RbKMgCl4 in I4mm, Sb substituting for Mg, 1 in 5 | r²SCAN | total magnetization of the cell 1 μ_B | maximum spin magnetic moment on a single atom 0.390 μ_B
Mg$_{4}$CuO$_{5}$ in I4/mmm, Li-for-Cu substitution, 1 in 5 | HSE | total magnetization of the cell 5 μ_B | maximum spin magnetic moment on a single atom 0.826 μ_B
L12 MnPt$_{3}$ in Pm$\bar{3}$m, Mg-for-Pt substitution, 1 in 24 | HSEsol (remark: doubtful: the cells may be in different spin or electronic states, so their differences needn't come from the stated change) | total magnetization of the cell 37.93 μ_B
RaCrS$_{2}$ in P4/nmm, Cl-for-S substitution (6-fold site), 1 in 16 | HSE12s | total magnetization of the cell 33 μ_B | maximum spin magnetic moment on a single atom 3.861 μ_B
SrCaTi2N4 in P4mm, neutral Ti vacancy (site 1 of 2), 32-atom cell | AM05+SOC (remark: doubtful: the moment doesn't fit the electron count, so bands are partly filled on this k-mesh) | total magnetization of the cell 3.105 μ_B | maximum spin magnetic moment on a single atom 0.707 μ_B | largest absolute orbital contribution to an atom's magnetic moment 0.006 μ_B
Ca$_{3}$Al$_{2}$P$_{4}$ in C2/c, Pb-for-Al substitution, 1 in 8 | GGA-PBEsol | total magnetization of the cell 0.978 μ_B | maximum spin magnetic moment on a single atom 0.103 μ_B
MgSiO3 post-perovskite in Cmcm, Cr substituting for Si, 16.7% Cr | PBEsol+U | total magnetization of the cell 2 μ_B | maximum spin magnetic moment on a single atom 2.147 μ_B
NiC$_{4}$N$_{2}$H$_{8}$O$_{4}$ in C2/m, Cl-for-O substitution, 1 in 8 | SCAN+rVV10 | total magnetization of the cell 5 μ_B | maximum spin magnetic moment on a single atom 1.666 μ_B
KNaHg$_{2}$Br$_{6}$ in R$\bar{3}$, neutral Hg vacancy, 40-atom cell | MS2 | total magnetization of the cell 2 μ_B | maximum spin magnetic moment on a single atom 0.132 μ_B
SiGe in P-4m2, neutral Ge vacancy (next to 2 Ge and 2 Si), 64-atom cell | r²SCAN (remark: doubtful: the moment doesn't fit the electron count, so bands are partly filled on this k-mesh) | total magnetization of the cell 0.750 μ_B | maximum spin magnetic moment on a single atom 0.136 μ_B
ordered Cd$_{0.125}$Zn$_{0.875}$O in Pmm2, neutral Zn vacancy (site 4 of 4), 32-atom cell | optB86b-vdW (remark: doubtful: the moment doesn't fit the electron count, so bands are partly filled on this k-mesh) | total magnetization of the cell 1.548 μ_B | maximum spin magnetic moment on a single atom 0.269 μ_B
Hg$_{3}$Zn$_{5}$FeSe$_{9}$ in P31m, middle pair | r2SCAN+rVV10 (remark: doubtful: the moment doesn't fit the electron count, so bands are partly filled on this k-mesh) | total magnetization of the cell 8.143 μ_B | maximum spin magnetic moment on a single atom 3.485 μ_B
ZrSn$_{4}$S$_{10}$, P-for-S substitution (site 2 of 5) in a sheet, 1 in 20 | optB88-vdW | total magnetization of the cell 1 μ_B | maximum spin magnetic moment on a single atom 0.594 μ_B
Zr$_{2}$Sn$_{3}$S$_{5}$Se$_{5}$ in P3m1, Cl-for-S substitution (site 3 of 5), 1 in 15 | rVV10 (remark: doubtful: the moment doesn't fit the electron count, so bands are partly filled on this k-mesh) | total magnetization of the cell 0.574 μ_B | maximum spin magnetic moment on a single atom 0.103 μ_B
bismuth orthotantalate (BiTaO$_{4}$) in P$\bar{1}$, Zn-for-Ta substitution (site 1 of 2), 1 in 4 | GGA-PBEsol | total magnetization of the cell 1 μ_B | maximum spin magnetic moment on a single atom 0.179 μ_B
Rb3KCu2P2 in Pm, neutral Rb vacancy (site 3 of 3), 32-atom cell | GGA-PBEsol (remark: doubtful) | total magnetization of the cell 0.244 μ_B | maximum spin magnetic moment on a single atom 0.026 μ_B
dimagnesium silicate (Mg$_{2}$SiO$_{4}$) in P$\bar{3}$m1, Ni-for-Mg substitution (site 2 of 2), 1 in 12 | GGA-PBEsol | total magnetization of the cell 2 μ_B | maximum spin magnetic moment on a single atom 1.553 μ_B
chalcopyrite zinc silicon diarsenide, Co-for-Zn substitution, 1 in 8 | r²SCAN | total magnetization of the cell 3 μ_B | maximum spin magnetic moment on a single atom 2.236 μ_B
Ca$_{4}$O$_{3}$F$_{2}$ in C2/m, N-for-O substitution (6-fold site), 1 in 9 | r²SCAN | total magnetization of the cell 1 μ_B
Rb2CaCl2I2 in I4/mmm, neutral Cl vacancy, 35-atom cell | GGA-PBEsol | total magnetization of the cell 1 μ_B | maximum spin magnetic moment on a single atom 0.056 μ_B
KYIn$_{2}$Cl$_{6}$ in R3, neutral In vacancy (site 2 of 2), 30-atom cell | GGA-PBEsol | total magnetization of the cell 1 μ_B | maximum spin magnetic moment on a single atom 0.364 μ_B
ordered BaSe$_{0.25}$Te$_{0.75}$ in Cmmm, neutral Ba vacancy (next to 2 Se and 4 Te), 32-atom cell | r²SCAN (remark: doubtful: the moment doesn't fit the electron count, so bands are partly filled on this k-mesh) | total magnetization of the cell 1.5 μ_B | maximum spin magnetic moment on a single atom 0.406 μ_B
SrLa2ZrO6 in R3, V substituting for Zr, 1 in 4 | r2SCAN+D3(BJ)-ATM | total magnetization of the cell 1 μ_B | maximum spin magnetic moment on a single atom 0.838 μ_B
γ-YPS, Sb-for-Si substitution, 1 in 8 | GGA-PBEsol | total magnetization of the cell 1 μ_B | maximum spin magnetic moment on a single atom 0.233 μ_B